Simulation summary

Calculations on the bimolecular gas-phase exchange MoO$_2$Cl$_2$ + Ga(CH$_3$)$_3$ → MoO$_2$(CH$_3$)Cl + Ga(CH$_3$)$_2$Cl with ωB97M-V//ωB97X-D3(BJ) yield a Eckart tunneling factor at the highest transition state (100 °C) of 1, a Eckart tunneling factor at the highest transition state (200 °C) of 1, a Eckart tunneling factor at the highest transition state (300 °C) of 1 and a Eckart tunneling factor at the highest transition state (400 °C) of 1.
Calculations on the band of the antisymmetric C-H stretch of CH2 bonded to two C (mixed with the antisymmetric C-H stretch of CH2 bonded to C and Si; one mode per cell) at the reacting site before the step O-H* + O-Si(nPr)Cl2* → (O)2Si(nPr)Cl* + HCl (earlier: Si(nPr)Cl3 binds at O-H and loses Cl as HCl) on amorphous SiO$_2$ with a surface OH density of 4.1 nm⁻² (cell area 1.5 nm²) with rev-vdW-DF2 (remark: such values missed their lab check in r2SCAN+rVV10; one small patch, and a learned potential made the glass) yield a harmonic wavenumber of 2977 cm-1.
With r2SCAN+rVV10//rev-vdW-DF2, we obtain for the reaction Ru(tmm)(CO)3* → Ru(tmm)(CO)2* + CO* on Al-terminated RuAl(100) precovered with 16.1 H per nm² (1.61 nm² cell, tmm: trimethylenemethane) (remark: the same calculation in rev-vdW-DF2 missed its lab check on clean surfaces' barriers) an activation barrier from the adsorbed reactant of 0.84 eV, an energy of the transition state relative to the gas-phase reactant of -2.02 eV and an energy of the transition state less that on the clean surface, both relative to the gas of -0.94 eV.
With r2SCAN ΔSCF, we obtain for an O atom (of a hydroxyl; neighbours Ga at 1.97 Å (which has 5 O), In at 2.22 Å (6 O), In at 2.36 Å (6 O); H at 1.007 Å; 1.01 Å from the defect) at interstitial H (charge -1; as a hydroxyl; nearest metals Ga at 2.4 Å, In at 2.7 Å, Ga at 2.8 Å, Ga at 3.0 Å and Ga at 3.0 Å) in amorphous In-Ga-Zn oxide (In:Ga:Zn = 3:2:1) (remark: a learned potential made the glass; metals trap two of the electrons, and in HSE06 such forms are almost never as stable as charge +1; without the cell's charged background, about 0.2 eV higher per unit of positive charge) a core-level O 1s binding-energy shift (relative to its element's mean in the defect-free film) of 1.02 eV.